{"formula": "CoSi2", "sg": "Fm-3m", "case": "Ru on Co's site", "xc": "LAK + defect scattering theory", "remark": "not checked against measurements", "residual resistivity in the dilute limit [μΩ cm per at.%]": 6.36}
{"formula": "gas-phase dissociative electron attachment e⁻ + PH2(OiPr) → PH2⁻ + OiPr", "xc": "B2GP-PLYP-D3(BJ)//ωB97X-D3(BJ)", "remark": "not checked against measurements", "thermochemical threshold energy at 0 K [eV]": 2.28}
{"formula": "gaseous SiH(NsBu2)", "case": "name: (di-sec-butylamido)hydridosilicon", "xc": "ωB97M-V//ωB97X-D3(BJ)", "remark": "more diffuse functions might bind the anion more", "Si 3p share of the extra electron's orbital in the relaxed anion [%]": 82, "N 2p share of the extra electron's orbital in the relaxed anion [%]": 10, "share of the extra electron's orbital in the relaxed anion that lies outside the free atoms' occupied shells [%]": 6, "root-mean-square radius of the extra electron's orbital in the relaxed anion [Å]": 2.4}
{"formula": "Si (silicon)", "case": "Al_Si–Sn_Si center, most stable geometry for each charge state", "xc": "hybrid DFT (HSE06)", "remark": "the pair may not be bound", "lowest principal value of the elastic dipole (positive if it expands the crystal) (charge -1, Fermi level at the valence band top) [eV]": 9.7, "middle principal value of the elastic dipole (positive if it expands the crystal) (charge -1, Fermi level at the valence band top) [eV]": 10.3, "highest principal value of the elastic dipole (positive if it expands the crystal) (charge -1, Fermi level at the valence band top) [eV]": 10.3}
{"formula": "SiMe3(NMe2) adsorbed on bare GaAs(110)", "case": "adsorbed without dissociation, 0.74/nm²", "xc": "r2SCAN+rVV10", "deformation energy of the surface [eV]": 0.43, "deformation energy of the adsorbate [eV]": 0.27, "interaction energy of the deformed adsorbate and surface [eV]": -1.76, "nonlocal dispersion term of the adsorption energy [eV]": -0.48}
{"formula": "one Cs atom dissolved in the fluorosilicate dielectric (SiOF) with 7% F", "case": "q = +1, midgap Fermi level, mean over the most stable site in each supercell", "xc": "HSE06 on r2SCAN geometries", "remark": "not checked against measurements; the glass is a bond-switching model", "solution energy (against a free Cs atom) [eV]": -3.54}
{"formula": "amorphous Al2O3 with 7.2 OH/nm²", "case": "reaction Mo(CO)6 → Mo(CO)5* + CO at a full inhibitor layer of methanethiol (bound by MeSH + OH* → CH3S* + H2O; 4.5 per nm²), less one molecule per cell,, 1.11 nm² surface unit cell", "xc": "ωB97M-V//r2SCAN+rVV10", "remark": "not checked against measurements; from a constrained structure, not a true saddle; one patch of a glass that a learned potential made; the slab has a lower form", "transition-state energy (relative to the separated reactants) [eV]": 1.58, "activation barrier (from the adsorbed state) [eV]": 2.36}
{"formula": "[CrO2F2(OH)]⁻(aq)", "case": "trigonal-bipyramidal coordination, total spin 0", "xc": "B3LYP-D4/C-PCM with 12 explicit outer waters", "mean bond length from Cr to F [Å]": 1.885, "mean bond length from Cr to oxo [Å]": 1.579, "mean bond length from Cr to hydroxide [Å]": 1.770, "number of hydrogen bonds donated to the outer waters": 1, "number of hydrogen bonds accepted from the outer waters": 6}
{"formula": "(Ca, V)-codoped w-AlN with Ca on 16.7% and V on 8.33% of cation sites", "case": "fully relaxed, single Al36Ca8V4N48 SQS", "xc": "HSE06 on r2SCAN+rVV10 geometries", "remark": "this method missed its lab check", "calculated band gap (counting any defect levels) [eV]": 1.7}
{"formula": "O⁺ fragment ion production via e⁻ + WOI → WI + O⁺ + 2e⁻ in the gas phase", "xc": "CCSD(T)//ωB97X-D3(BJ)", "remark": "not checked against measurements; a large triples correction", "thermochemical threshold energy at 0 K [eV]": 21.04}
{"formula": "C on Se's site in free-standing monolayer 1T-SnSe2", "xc": "r2SCAN+rVV10 + SOC", "remark": "depends on the cell's size; the same atoms are lower as another defect; such values missed their lab check", "transition level above valence band (0/-1) [eV]": 1.13, "transition level below conduction band (0/-1) [eV]": -0.05, "transition level relative to the vacuum level (0/-1) [eV]": -5.17}
{"formula": "the gas-phase dissociation CoCl2(NCMe)⁻ (in loosely held pieces) → CoCl2⁻ + MeCN", "case": "NCMe: acetonitrile", "xc": "ωB97M-V//ωB97X-D3(BJ)", "remark": "not checked against measurements", "dissociation energy at 0 K [eV]": 0.44}
{"formula": "the reaction CH3NC(CH3)NCHO* + O* → CH3NC(CH3)NCO* + OH* on Cu(111)", "xc": "r2SCAN+rVV10//rev-vdW-DF2", "remark": "the same calculation in rev-vdW-DF2 missed its lab check", "activation barrier from the separately adsorbed reactants [eV]": 1.42}
{"formula": "Ru(0001) (clean surface)", "case": "reaction HfI4 → HfI4* (between the inhibitors) at a full inhibitor layer of 3-hexyne (bound by hexyne → C6H9* + ½ H2; 3.2 per nm²), less one molecule per cell,, 1.57 nm² surface unit cell", "xc": "r2SCAN+rVV10", "remark": "not checked against measurements; the inhibitors move aside, over an unknown barrier", "reaction energy (from the separated reactants to the adsorbed products) [eV]": -3.24}
{"formula": "monoclinic HfZrO4 (HZO)", "sg": "Pc, No. 7", "case": "V_O defect, O site, CN = 2 Hf + 2 Zr, ⟨d⟩ = 2.19 Å, M = 1 μB (q = -1) and 0 μB (q = -2)", "xc": "DFT (r2SCAN)", "remark": "one charge would lose its carrier to a band; such barriers missed their lab check, and real ones can be far lower", "classical capture barrier from the configuration-coordinate curves (electron capture at charge -1) [eV]": 0.16}
{"formula": "(Mg, Ta)-codoped w-AlN with Mg on 16.7% and Ta on 8.33% of cation sites", "case": "(0001) film biaxially strained by +2%, one Al36Mg8Ta4N48 SQS, P reversal in 48 f.u., lowest path found, path unconstrained", "xc": "DFT-LDA", "remark": "not checked against measurements", "switching barrier [meV per formula unit]": 71.3}
{"formula": "Hf(MeCp)2Me(OMe) adsorbed on amorphous Si3N4 with 4.3 NH2 and 4.3 NH per nm²", "case": "adsorbed without dissociation, 0.43/nm²", "xc": "ωB97M-V//r2SCAN+rVV10", "remark": "not checked against measurements; one small patch, and a learned potential made the glass; the surface is metastable, as it has a lower form", "adsorption energy (negative if bound) [eV]": -1.13}
{"formula": "GaN (gallium nitride)", "case": "Ir_i defect, most stable geometry for each charge state", "xc": "DFT (r2SCAN)", "remark": "not checked against measurements", "relaxation volume (charge 0) [Å³]": 23.3, "slope of the formation energy with tensile biaxial strain in the (001) plane (charge 0) [meV/%]": -441, "slope of the formation energy with tensile strain under uniaxial stress along [100] (charge 0, minimum over orientations) [meV/%]": -183, "slope of the formation energy with tensile strain under uniaxial stress along [100] (charge 0, maximum over orientations) [meV/%]": -81}
{"formula": "formation of the Si(OH)⁺/H⁻ ion pair in electron collisions with free SiH(OH) molecules", "xc": "CCSD(T)//ωB97X-D3(BJ)", "remark": "not checked against measurements", "thermochemical threshold energy at 0 K [eV]": 9.06}
{"formula": "monoclinic zirconium dioxide", "case": "P_i defect", "xc": "r2SCAN with HSE06 band edges", "remark": "a lower state may be missing; such peaks were too low in GaN", "emission peak if radiative (electron capture at charge +2) [eV]": 1.41}
{"formula": "gas-phase reaction GaMe2Br → GaMe2 + Br", "xc": "ωB97M-V//PBE0-D3(BJ)", "remark": "not checked against measurements", "bond dissociation enthalpy at 298 K [kJ/mol]": 390.9, "Gibbs energy of reaction at 298 K and 1 bar [kJ/mol]": 352, "Gibbs energy of reaction at 500 K and 1 bar [kJ/mol]": 325, "Gibbs energy of reaction at 700 K and 1 bar [kJ/mol]": 298}
{"formula": "Sb substituting for one Si atom in the topmost atomic layer of Si-terminated C54 TiSi2(111)", "case": "lattice parameters a < b < c", "xc": "rev-vdW-DF2", "remark": "this method missed its lab check on pure metals; the clean surface is partly reconstructed", "substitution energy (Sb taken from gaseous SbH3 minus 3/2 H2, Si returned to solid Si) [eV]": -1.98, "segregation energy (from the like site 4.4 Å deep, negative if this site is favored) [eV]": -1.70}
{"formula": "single F-for-O substitution in an amorphous oxide with cation composition In:Ga:Zn = 5:1:3", "case": "parent site O, CN = 3: Zn 1.99 Å, In 2.05 Å, In 2.09 Å, Fermi level: CBM, references: ½F2, ½O2", "xc": "HSE06 (relaxed in HSE06)", "remark": "a learned potential made the glass; not checked against measurements; one site in one model", "formation energy (charge +1) [eV]": -1.60}
{"formula": "isolated neutral K–As atom pair", "case": "zero of energy at infinitely separated atoms, lowest electronic state obtained", "xc": "scalar-relativistic ωB97M-V", "remark": "not checked against measurements", "interaction energy (1.8 Å apart) [eV]": 4.830, "interaction energy (2 Å apart) [eV]": 2.305, "interaction energy (2.2 Å apart) [eV]": 0.921, "interaction energy (2.4 Å apart) [eV]": -0.197, "interaction energy (2.6 Å apart) [eV]": -0.760}
{"formula": "H transfer to the surface, AlH3(N(CH3)3)* → AlH2(N(CH3)3)* + H*, on Al/Ir-terminated IrAl(110)", "xc": "rev-vdW-DF2", "remark": "it probably has a faster way to split", "Al-H distance in the transition state (breaking bond) [Å]": 2.82, "magnitude of the transition state's imaginary frequency (rigid slab) [cm-1]": 402, "net Bader charge on the adsorbate in the transition state [e]": 0.90, "zero-point correction to the forward barrier [eV]": -0.06}
{"formula": "atomic H on the mixed Al/Ni-terminated NiAl(110) surface", "xc": "optB88-vdW//rev-vdW-DF2", "remark": "the same calculation in rev-vdW-DF2 missed its lab check", "formation energy (against H2(g)) [eV]": -0.25}
{"formula": "gas-phase reaction Mg(iPr)2 → Mg(iPr) + iPr", "xc": "a collision-limit estimate on ωB97M-V//PBE0-D3(BJ)", "remark": "not checked against measurements", "log10 of an upper bound on the high-pressure rate constant in s⁻¹ (200 °C)": -3.8, "log10 of an upper bound on the high-pressure rate constant in s⁻¹ (300 °C)": 0.3, "log10 of an upper bound on the high-pressure rate constant in s⁻¹ (400 °C)": 3.1}
{"formula": "tetragonal Nb4N3", "sg": "I4/mmm, No. 139", "case": "diffusion of interstitial Al", "xc": "HSE06 on r2SCAN geometries", "remark": "not checked against measurements; a hybrid on so coarse a k-mesh is unreliable in a metal", "migration barrier (within the (001) plane) [eV]": 2.90}
{"formula": "antipolar Pbca phase of ZrO2 with Sc substituted on 6.25% of the cation sites and 1.56% of the O sites vacant for charge compensation", "case": "film constrained in plane to the (001) net of the polar phase, biaxially strained by +2%, own lowest-energy orientation, alloy modeled by one Zr30Sc2O63 SQS", "xc": "DFT (r2SCAN)", "remark": "not checked against measurements", "shortest edge of the pseudocubic cell [Å]": 4.970, "middle edge of the pseudocubic cell [Å]": 5.172, "longest edge of the pseudocubic cell [Å]": 5.382}
{"formula": "an isolated pair of neutral Cd and I atoms", "case": "lowest electronic state found, spin-unrestricted", "xc": "scalar-relativistic LDA", "remark": "unlike r2SCAN's", "net number of unpaired spins (0.8 Å apart)": 1}
{"formula": "dissociation of gaseous FeCl(CO)3 into FeCl(CO)2 and CO", "xc": "r2SCAN-D4//ωB97X-D3(BJ)", "remark": "not checked against measurements; a ground state's spin is unsure", "bond dissociation energy at 0 K [eV]": 1.26}
{"formula": "interstitial O near the interface of SiO2 on Si3N4", "case": "2.4 Å into the amorphous Si3N4 from interface 1, bonded to 2 Si at charge 0, bonded to 2 Si at charge -2", "xc": "TASK", "remark": "one site in one model; shallow levels aren't counted", "stable charge with the Fermi level at the VBM of amorphous Si3N4 [e]": 0.00, "stable charge with the Fermi level at the CBM of amorphous Si3N4 [e]": -2}